Computed values

YRuO6Cl in Pc
functional: r2SCAN+rVV10
highest magnetic moment on any atom: 0.89 μB
μ0M: 0.00 T

FeI3 in Fd-3m
functional: r2SCAN+U+rVV10
highest magnetic moment on any atom: 3.82 μB
μ0M: 0.00 T
ferromagnetic stabilization energy relative to the lowest competing magnetic order: -110 meV per magnetic atom

Ce6Fe2Ga in Immm
functional: r²SCAN
highest magnetic moment on any atom: 2.46 μB
μ0M: 0.00 T
magnitude of the spin polarisation P at the Fermi energy: 0.00 %

LiCuMn2O4 in C2/m
functional: r2SCAN+U
highest magnetic moment on any atom: 3.33 μB
μ0M: 0.00 T
ferromagnetic stabilization energy relative to the lowest competing magnetic order: -40 meV per magnetic atom

NiGe2O5 in P6_3/mmc
functional: r2SCAN+U
remark: the magnetic order is undecided
highest magnetic moment on any atom: 1.72 μB
μ0M: 0.28 T
ferromagnetic stabilization energy relative to the lowest competing magnetic order: 0.0 meV per magnetic atom

Al2TiS4 in P3m1
functional: r2SCAN+rVV10
highest magnetic moment on any atom: 0.92 μB
μ0M: 0.00 T
magnitude of the spin polarisation P at the Fermi energy: 0.00 %

NiScO2 in R-3m
functional: r2SCAN+U
highest magnetic moment on any atom: 0.95 μB
μ0M: 0.00 T
ferromagnetic stabilization energy relative to the lowest competing magnetic order: -9 meV per magnetic atom

CoPd2HfO6 in P-1
functional: r2SCAN+U
highest magnetic moment on any atom: 2.61 μB
μ0M: 0.00 T
ferromagnetic stabilization energy relative to the lowest competing magnetic order: -4.4 meV per magnetic atom

Mg7Mn5V4O16 in P4mm
functional: r2SCAN+U
highest magnetic moment on any atom: 4.18 μB
μ0M: 0.00 T
ferromagnetic stabilization energy relative to the lowest competing magnetic order: -175 meV per magnetic atom

AuRuF7 in P2_1/m
functional: r2SCAN+rVV10
remark: the magnetic order is undecided
highest magnetic moment on any atom: 1.52 μB
μ0M: 0.00 T
ferromagnetic stabilization energy relative to the lowest competing magnetic order: -10 meV per magnetic atom

Tm5OsTe4 in I4/m
functional: r2SCAN+rVV10
remark: 4f moments left out; the magnetic order is undecided
highest magnetic moment on any atom: 0.06 μB
μ0M: 0.04 T
magnitude of the spin polarisation P at the Fermi energy: 87 %

Mn2Ti3N5 in P4/nmm
functional: r²SCAN
remark: the magnetic order is undecided
highest magnetic moment on any atom: 3.42 μB
μ0M: 0.27 T
magnitude of the spin polarisation P at the Fermi energy: 10 %
ferromagnetic stabilization energy relative to the lowest competing magnetic order: -129 meV per magnetic atom

TaCrC in Pmmn
functional: r²SCAN
highest magnetic moment on any atom: 2.93 μB
μ0M: 0.00 T
magnitude of the spin polarisation P at the Fermi energy: 0.00 %

Zn6Mn2As2Te5 in I-4m2
functional: r2SCAN+rVV10
highest magnetic moment on any atom: 4.02 μB
μ0M: 0.00 T
ferromagnetic stabilization energy relative to the lowest competing magnetic order: -426 meV per magnetic atom

KMn4As3 in P4/mmm
functional: r2SCAN+rVV10
highest magnetic moment on any atom: 4.37 μB
μ0M: 1.21 T

NbRh3Bi12 in R-3
functional: r²SCAN
highest magnetic moment on any atom: 1.13 μB
μ0M: 0.00 T
magnitude of the spin polarisation P at the Fermi energy: 0.00 %
ferromagnetic stabilization energy relative to the lowest competing magnetic order: -32 meV per magnetic atom

FeScAlCrTe6 in Cm
functional: r2SCAN+rVV10
highest magnetic moment on any atom: 3.31 μB
μ0M: 0.11 T
magnitude of the spin polarisation P at the Fermi energy: 8 %
ferromagnetic stabilization energy relative to the lowest competing magnetic order: -74 meV per magnetic atom

Ni2SeS in Pmmn
functional: r2SCAN+rVV10
highest magnetic moment on any atom: 1.16 μB
μ0M: 0.00 T
ferromagnetic stabilization energy relative to the lowest competing magnetic order: -193 meV per magnetic atom

FeO3 in Pm-3m
functional: r²SCAN
highest magnetic moment on any atom: 2.08 μB
μ0M: 1.12 T
magnitude of the spin polarisation P at the Fermi energy: 57 %
ferromagnetic stabilization energy relative to the lowest competing magnetic order: 78 meV per magnetic atom

Sc2Mn5 in C2
functional: r²SCAN
highest magnetic moment on any atom: 4.13 μB
μ0M: 0.00 T
magnitude of the spin polarisation P at the Fermi energy: 0.00 %
ferromagnetic stabilization energy relative to the lowest competing magnetic order: -252 meV per magnetic atom

BiNi2ScO6 in R3
functional: r2SCAN+U
highest magnetic moment on any atom: 1.68 μB
μ0M: 0.00 T
ferromagnetic stabilization energy relative to the lowest competing magnetic order: -27 meV per magnetic atom

Ni2MoO5 in P-1
functional: r2SCAN+U
highest magnetic moment on any atom: 1.67 μB
μ0M: 0.00 T
ferromagnetic stabilization energy relative to the lowest competing magnetic order: -13 meV per magnetic atom

Ti4GaB6 in Pmmm
functional: r²SCAN
remark: the magnetic order is undecided
highest magnetic moment on any atom: 0.24 μB
μ0M: 0.02 T
magnitude of the spin polarisation P at the Fermi energy: 19 %
ferromagnetic stabilization energy relative to the lowest competing magnetic order: 0.0 meV per magnetic atom

CuIn2GeO6 in Pnma
functional: r2SCAN+rVV10
highest magnetic moment on any atom: 0.66 μB
μ0M: 0.00 T
ferromagnetic stabilization energy relative to the lowest competing magnetic order: -9 meV per magnetic atom